DFT results

At the DD-PBE0 on HSE06 geometries level, a N-on-Ga antisite in GaN (gallium(III) nitride) (charge -2, spin 1, about C1 symmetry, nucleus: Ga with 4 N at 1.91 to 1.94 Å, 2.72 Å from the atom with the most spin) (remark: the state is in doubt; the ground state is unsure; the isotropic part lacks core polarization) shows an isotropic hyperfine parameter a(⁶⁹Ga) of 141 MHz and a b(⁶⁹Ga) (axial hf term, A∥ = a + 2b) of 11.0 MHz.